Simulation summary

AgIn in P3m1, no. 156
functional: GGA-PBE
volume: 22.0 Å³ per atom

InGa2Sb3 in I-4m2, no. 119
functional: PET-OMAD-S (machine-learned potential)
bulk modulus: 45 GPa